compound  system  theory  remark  result
amorphous SiO2 surface bearing 4.1 OH per square nanometre  etch step (*O)2SiF(OH) + HF(g) + NH3(g) → (*O)2SiF2 + H2O(g) + NH3(g) (HF replacing OH, with NH3 as the proton's relay), site with one Si atom initially bonded to one F (1.59 Å) and three O (1.59, 1.61, 1.63 Å), 1.45 nm² surface cell  r2SCAN+rVV10  one patch of a glass that a learned potential made; one site of one small amorphous model; the reference surface relaxed to a lower form; the surface is metastable, as it has a lower form  zero-point correction to ΔE_r, non-interacting reactants to non-interacting products 0.01 eV
F/Si(100)-(2×1) with F-Si-Si-F dimers  etch step F(g) → F (on the site's neighbour Si), with the surface's Si-Si parted (the first reaction of F• near the Si-Si back bond of (*Ge)(*Si)(*SiF)SiF; Ge in place of one of the site's Si neighbours), 1.18 nm² supercell  r2SCAN+rVV10  -  ZPE(product) − ZPE(separated reactants) 0.05 eV